According to CCSD(T) with measured sublimation enthalpies and rev-vdW-DF2's formation energy of the solid, the reaction 2 Ni(CH2CHCH2)Cp(g) + 101/14 Al(CH3)3(g) → Ni2Al3(s) + 2 Al(CH3)2Cp(g) + 31/14 AlCp(g) + 11/14 H2(g) + 88/7 CH4(g) has a reaction enthalpy at 298 K of -6.57 eV.
At the r2SCAN+rVV10//rev-vdW-DF2 level, Al(dmap)Cl2 adsorbed on Al/Cu-terminated θ-CuAl2(101) (dmap: 1-dimethylamino-2-propoxide) (remark: the same calculation in rev-vdW-DF2 missed its lab check on binding energies) shows a harmonic Gibbs free energy of adsorption at 10 Pa and 200 °C of -0.54 eV, a harmonic Gibbs free energy of adsorption at 10 Pa and 300 °C of -0.27 eV and a harmonic Gibbs free energy of adsorption at 10 Pa and 400 °C of 0.01 eV.
According to RPBE ΔSCF on r2SCAN+rVV10 geometries, a Cl atom (bonded to 3 W of the surface; one of 3 alike) of the adsorbed product of the step TiCl2* → TiCl* + Cl* (earlier: TiCl4 dissociates at its bond to Cl, then the fragment gives Cl to the face) on clean W(110) (coverage 0.88 per nm²) (remark: its lab check passed, but had no case like this; the product may have lower forms) has a Cl 2p3/2 binding energy (referenced to the Fermi level, calibrated to one measured line) of 199.62 eV.
According to r²SCAN, an O atom (bonded to 2 Ga and 2 Zn; 3.00 Å from the defect) at an O vacancy (charge +2; the missing O was bonded to 2 Ga and 1 Zn; nearest metals Ga at 1.9 Å, Ga at 2.0 Å, Zn at 2.0 Å, Zn at 3.2 Å and Ga at 3.3 Å) in amorphous oxide of Ga and Zn in the atomic ratio 2:1 (remark: such values missed their lab check; a learned potential made the glass; includes a lasting rearrangement of the glass; the sign means little, as η is near 1) has a ¹⁷O C_Q of 2.03 MHz and an asymmetry parameter η of the electric field gradient tensor of 0.98.
According to GGA-PBEsol, the band of the symmetric Si-C stretch of CH3 bonded to Si (one mode per cell) at the reacting site after the step SiMe3Cl → SiMe3* + Cl* on clean TiN(100) slab (1.2 nm² cell) (remark: not checked against measurements; the product may have lower forms) has an absolute IR intensity A per cell (E-field perpendicular to the surface) of 0.0 km/mol.
At the ωB97M-V//ωB97X-D3(BJ) level, the gas-phase dissociation ZrPh(OMe)3⁻ → Zr(OMe)3 + Ph⁻ (remark: not checked against measurements; the ion is at best metastable) shows a D(0 K) of 2.27 eV.
At the GGA-PBEsol level, C diffusing along the (101̄1)[12̄10] STGB of hcp Ru (remark: the same calculation in r2SCAN missed its lab check) shows a ΔE_sub of C relative to the most stable C state there of 1.53 eV and an interstitial C energy relative to the most stable C site there of 0.00 eV.
At the r2SCAN+rVV10 level, the band of the antisymmetric C-H stretch of CH3 bonded to N (the 3rd highest in wavenumber of 3 such; one mode per cell) at the reacting site before the step O-H* + (O)2Hf(NEtMe)2* → (O)3Hf(NEtMe)* + HNEtMe (earlier: Hf(NEtMe)4 binds at O-H and loses NEtMe as HNEtMe, then the grafted group loses NEtMe as HNEtMe to another O-H) on amorphous SiO₂ with a surface OH density of 4.1 nm⁻² (1.5 nm² cell) (remark: not checked against measurements; one small patch, and a learned potential made the glass) shows an absolute IR intensity A per cell (E-field perpendicular to the surface) of 1.9 km/mol.
At the r2SCAN on HSE06 geometries level, the complex formed by a C atom occupying an O lattice site and an O vacancy in hafnia (HfO₂) (space group Pca2₁, no. 29) (charge +1, spin 1/2, on the O site with 4 Hf at a mean 2.18 Å and the O site with 4 Hf at a mean 2.18 Å, about C1 symmetry, nucleus: Hf with 7 O at 2.02 to 2.25 Å, 4.45 Å from the atom with the most spin) (remark: this charge is never the stable one; the electron may be partly the host's own) shows a net spin within the atom's Voronoi cell of 0.007 electrons.
According to ωB97M-V/SMD//B3LYP-D4, aqueous In-O scission with H₂PO₄⁻ as the etching species (In(OH)₂(H₂O)-OIn(OH)₂(H₂O) cluster for In₂O₃) (3 further explicit waters, etchant at 1 mol/L, an alternative to the lowest path found, a path on which the metal first binds the new group) (remark: this method missed its lab check; the metal has fewer neighbors than in many solids, so may react far more easily than its film; the metal may hold too few waters; ωB97M-V's barriers on metals are below measured ones; forms with a further bridge, which can be much lower, were left out) has a largest free energy barrier at 25 °C measured from the reactants or any preceding minimum of 51.7 kJ/mol.
According to r²SCAN, an O atom (bonded to 4 In; 2.78 Å from the defect) (the higher in coupling of 2 such) at an O vacancy (charge 0; the missing O was bonded to 4 In; nearest metals In at 1.8 Å, In at 1.9 Å, In at 1.9 Å, In at 3.6 Å and In at 3.7 Å) in non-crystalline In–Ga–Zn oxide with [In]:[Ga]:[Zn] = 5:1:3 (remark: such values missed their lab check; a learned potential made the glass) has a ¹⁷O C_Q of 2.30 MHz and an asymmetry parameter η of the electric field gradient tensor of 0.40.
According to r²SCAN, vacancy-mediated Y diffusion in OsAl (space group Pm3̄m, no. 221) (on Os's site, paired with a vacancy of Os) has a Bader charge on Y at the saddle point of 1.38 e, a local magnetic moment on Y in the transition state of 0 μB, a relaxation volume at the saddle point of 16.1 Å^3, a d_min(Y-Al) at the TS of 2.75 Å and a d_min(Y-Os) at the TS of 2.93 Å.
At the HISS level, H interstitial in amorphous In-Zn-O (In:Zn = 1:1) (162-atom sample no. 2, Fermi level at the conduction band minimum, against ½H2) (remark: a learned potential made the glass; not checked against measurements) shows a formation energy at the energetically preferred site for a hydroxyl beside a pair of trapped electrons, net charge -1 of -0.18 eV.
According to RPBE, an adsorbed W monomer on a pseudomorphic Rh double layer on Ir(111) (remark: the same calculation in r2SCAN+rVV10 missed its lab check on metal adatoms; the added element's arrangement is assumed) has an adatom adsorption energy, E_ads = E(slab+atom) − E(slab) − E(atom) of -6.295 eV.
According to r²SCAN, MgZnO2 (Pmc21) with Ta on 6.25% of the Mg sites (1.3×10²¹ cm⁻³) (ordered alloy, periodic array of neutral dopants, at the undoped r2SCAN lattice, site symmetry 1) (remark: not checked against measurements; another form is close in energy, and other methods may prefer it) has a change in Fermi level penetration into the conduction band caused by the spin–orbit interaction (undoped host, rigid-band model, matched electron concentration) of 0.000 eV.
At the PBEsol on HSE06 geometries level, the complex formed by C on the Si site and an O atom occupying a C lattice site in 4H-silicon carbide (4H polytype, charge +1, spin 1/2, on the hexagonal site of C and the quasi-cubic site of Si, about Cs symmetry, nucleus: C with 4 Si at 1.88 to 1.90 Å, 4.42 Å from the atom with the most spin) shows an isotropic ¹³C hyperfine coupling constant of 19.1 MHz, an anisotropic ¹³C HFC A_aniso (A∥ = A_iso + 2A_aniso) of 1.76 MHz and a net spin within the atom's Voronoi cell of 0.018 electrons.